Simulation summary

Q: What does hybrid DFT (HSE06) give for ScAgGa in P-6m2?
A: The lowest zone-centre optic mode frequency (negative when imaginary) is 93.53 cm-1.